Simulation summary

We ran r2SCAN on Co substituting for Al at the (112)[1-10] symmetric tilt grain boundary in θ-CuAl2 (one solute atom per 0.83 nm²) (remark: not checked against measurements; a lower, rearranged form isn't counted; the fracture surfaces are metastable) and found that its Rice-Wang change in the work of separation per solute atom (negative if embrittling) (solute at its most stable site on either fracture surface) is -0.03 eV, its change in the work of separation per area (solute at its most stable site on either fracture surface) is -0.01 J/m² and its free-surface segregation energy from a substitutional site in bulk CuAl2 (negative if bound) (solute at its most stable site on either fracture surface) is -1.10 eV.

We ran r2SCAN + T-matrix and Boltzmann transport on the point defect Cr_In in c-indium oxide (C2-symmetric In site, charge +1, 2 unpaired electrons, no free-carrier scattering, 1e20 defects/cm³) (remark: this method missed its lab check on dopants that give free carriers; the defect's scattering is probably a little low; leaves out scattering by the defect's spin or reorientation) and found that its mean phonon-defect scattering rate from the force-constant change alone (0.5 THz) is 0.0078 ns⁻¹, its mean phonon-defect scattering rate from the force-constant change alone (1 THz) is 0.15 ns⁻¹, its mean phonon-defect scattering rate from the force-constant change alone (1.5 THz) is 0.90 ns⁻¹, its mean phonon-defect scattering rate from the force-constant change alone (2 THz) is 3.6 ns⁻¹, its mean phonon-defect scattering rate from the force-constant change alone (3 THz) is 25 ns⁻¹ and its mean phonon-defect scattering rate from the force-constant change alone (4 THz) is 39 ns⁻¹.

When the intermediate in the aqueous cleavage of the Si-F bond of Si(SiH3)3-F (a cluster model of silicon after a halogen's etch) by water (helped by NH3) (3 further explicit waters, etchant at 1 mol/L, associative path; at this point: adduct) is calculated with ωB97M-V/SMD//B3LYP-D4, the Si-F Wiberg bond order (bond to the leaving group) is 0.23, the intrinsic atomic orbital charge on the central Si is 0.55 e, the intrinsic atomic orbital charge on the leaving F is -0.69 e and the Si-O Wiberg bond order (new bond) is 0.56.

When a Si dangling bond (backed by three Si) near the interface of Al2O3 on Si(001) (0.9 Å into the Si from interface 1, the upper (001) face of Si against Al2O3, total charge 0, reaction: Si• + H2O → Si-OH + H) is calculated with HISS (remark: one path at one site in one model; the bonds that change differ from those named; the released atom ends up bonded, not free; not checked against measurements), the energy of the transition state relative to the neutral dangling bond alone and H2O in the gas is 0.32 eV and the energy of the final state relative to the neutral dangling bond alone and H2O in the gas is -1.84 eV.

We ran RPBE//rev-vdW-DF2 on the reaction CH2CCHC(CH2)OH* → CH2CCHC(CH2)O* + H* on Mo(111) (remark: not checked against measurements) and found that its reaction energy (each species adsorbed separately) is -1.30 eV.

When the point defect Hg_Ga in wurtzite gallium nitride (total spin moment of 2 μB in the +1 charge state and 1 μB in the 0 charge state) is calculated with HSE06, the transition level above valence band (+1/0) is 0.21 eV and the transition level below conduction band (+1/0) is 3.00 eV.

When the band of the As-H stretch of AsH bonded to three Al (one mode per cell) at the reacting site after the step AsH2C(CH3)3(g) → AsHC(CH3)3* + H* (at two bonded surface atoms (bare Al and bare As)) on clean AlAs(110) (1.4 nm² cell) is calculated with PBEsol (remark: not checked against measurements; the product may have lower forms), the infrared intensity (per cell, field normal to the surface) is 2.8 km/mol.

We ran non-spin-polarized r2SCAN+rVV10//rev-vdW-DF2 on the reaction SiCl2I* → SiCl2* + I* on hexagonal MoSi2(10-11) (remark: the same calculation in rev-vdW-DF2 missed its lab check; these minima needn't be the lowest) and found that its forward barrier from the local minimum just before the transition state is 0.135 eV and its reverse barrier from the local minimum just after the transition state is 0.559 eV.

When PdBe12 [I4/mmm] (r2SCAN structure) is calculated with HSE06, the product ρλ of resistivity and mean free path (constant mean free path, along a) is 26.1 ×10⁻¹⁶ Ω m², the product ρλ of resistivity and mean free path (constant mean free path, along c) is 16.6 ×10⁻¹⁶ Ω m² and the product ρλ of resistivity and mean free path (constant mean free path, from the conductivity's mean over directions) is 21.9 ×10⁻¹⁶ Ω m².

We ran ωB97X-D3(BJ) on gaseous GeMe3(iPr)⁺ (doublet, cation of: isopropyltrimethylgermane) and found that its shortest Ge-C distance (center to ligand) is 1.924 Å, its longest Ge-C distance (center to ligand) is 2.319 Å, its smallest C-Ge-C angle is 100 degrees and its largest C-Ge-C angle is 117 degrees.

When a vacancy of S in free-standing monolayer WS2 (2H) under 2% biaxial compression is calculated with HSE06 (remark: not checked against measurements), the formation energy when neutral (from α-S) is 2.65 eV, the formation energy when neutral (W-rich) is 1.30 eV and the formation energy when neutral (S-rich) is 2.65 eV.

We ran r2SCAN on polar orthorhombic Hf₀.₅Zr₀.₅O₂ (space group Pca2_1) with 6.25% of the cations replaced by La and 3.12% of the anions replaced by F (fully relaxed, single Hf₁₅Zr₁₅La₂O₆₂F₂ SQS) and found that its mean static permittivity (at fixed strain) is 24.4, its static permittivity along the long axis a (at fixed strain) is 20.7, its static permittivity along b (at fixed strain) is 26.3 and its static permittivity along the polar axis c (at fixed strain) is 26.2.